DFT results

Calculations on Se replacing F (SeF) (next to 2 Cs and 4 Rb) in RbCs₂F₃ (space group Fmmm) (-1.2% biaxial strain in the (110) plane (cubic {100}), 1 in 15 substituted) with DFT (PBE) yield a lattice parameter a of 5.940 angstrom, a length of lattice vector b of 6.265 angstrom, a unit-cell edge length c of 17.78 angstrom, an avg. dopant–NN distance (6 neighbors) of 3.310 angstrom and a change in cell volume per atom of 3.393 %.

With r2SCAN meta-GGA, we obtain for a two-dimensional (2D) nanosheet of MoWTe₄ a lattice parameter a of 3.563 angstrom, a length of lattice vector b of 6.170 angstrom and a z_max − z_min of the atomic positions of 3.585 angstrom.

Calculations on ScAl3N4 (space group Pm-3m) with DFT (PBE) yield a lattice parameter a of 4.219 angstrom.

With DFT (PBEsol), we obtain for Ta2Nb2CN3 (space group C2/m) a lattice parameter a of 12.11 angstrom, a length of lattice vector b of 2.983 angstrom, a unit-cell edge length c of 5.163 angstrom, a mass density of 11.84 g/cc, an average nearest-neighbour interatomic distance of 2.192 angstrom and a β (conventional cell) of 115.2 °.

With DFT-LDA, we obtain for C substituting for N in TiMoN2 (space group P-6m2) (1 in 18) a lattice parameter a of 2.829 angstrom, a unit-cell edge length c of 5.498 angstrom, an avg. dopant–NN distance (6 neighbors) of 2.139 angstrom and a change in cell volume per atom of 0.348 %.

With DFT-LDA, we obtain for AlGaP₂ (space group P4̄m2) a lattice parameter a of 3.834 angstrom and a unit-cell edge length c of 10.83 angstrom.

Calculations on P replacing N (PN) in delta-hafnium(III) nitride (1 out of 16) with r2SCAN meta-GGA yield a lattice parameter a of 4.562 angstrom, an avg. dopant–NN distance (6 neighbors) of 2.409 angstrom and a change in cell volume per atom of 3.413 %.

Calculations on rock-salt muriate of potash (space group Fm3̄m) with DFT (PBE) yield a lattice parameter a of 6.352 angstrom, a mass density of 1.932 g/cc, an average nearest-neighbour interatomic distance of 3.176 angstrom and a shortest interatomic contact of 3.176 angstrom. In the lab, it shows a = 6.28 Å (298 K, x-ray diffraction) and a density of 1.988 g/cm³ (sylvite, 298 K).

With DFT (PBEsol), we obtain for P replacing Sb (PSb) in InAl₃Sb₄ (space group P4̄3m) (1 out of 16) a lattice parameter a of 6.207 angstrom, an avg. dopant–NN distance (4 neighbors) of 2.468 angstrom and a change in cell volume per atom of -2.160 %.

With DFT (PBEsol), we obtain for CdRh₂La₂ (space group P4/mbm) a lattice parameter a of 7.592 angstrom, a unit-cell edge length c of 3.884 angstrom, a mass density of 8.842 g/cc, an average nearest-neighbour interatomic distance of 2.881 angstrom and a shortest interatomic contact of 2.864 angstrom.

With DFT (PBE), we obtain for Zn replacing Sn (ZnSn) in D019 SnFe₃ (doped with 25% zinc) a lattice parameter a of 5.394 angstrom, a unit-cell edge length c of 4.304 angstrom, an avg. dopant–NN distance (12 neighbors) of 2.692 angstrom and a change in cell volume per atom of -3.905 %.

With DFT (PBEsol), we obtain for La2Ti2O7 (space group Cmc21) a lattice parameter a of 3.892 angstrom, a length of lattice vector b of 25.43 angstrom and a unit-cell edge length c of 5.529 angstrom.

Calculations on a (001) film of NiFe (about 9 Å thick ({10-10} on the underlying hexagonal axes)) with DFT (PBEsol) yield a lattice parameter a of 2.477 angstrom, a length of lattice vector b of 4.068 angstrom, an average nearest-neighbour interatomic distance of 2.427 angstrom and a z_max − z_min of the atomic positions of 6.898 angstrom.

Calculations on Mo substituting for Cr in C15 NbCr2 (space group Fd-3m) (1 in 16) with DFT (PBE) yield a lattice parameter a of 6.981 angstrom, an avg. dopant–NN distance (6 neighbors) of 2.525 angstrom and a change in cell volume per atom of 1.502 %.

Calculations on Al₂Sc₃N₅ (space group C2/m) with DFT (PBEsol) yield a lattice parameter a of 10.14 angstrom, a length of lattice vector b of 9.190 angstrom and a unit-cell edge length c of 7.473 angstrom.

With rVV10, we obtain for GeBi₂Te₄ (space group R3m) a lattice parameter a of 4.422 angstrom and a unit-cell edge length c of 42.29 angstrom.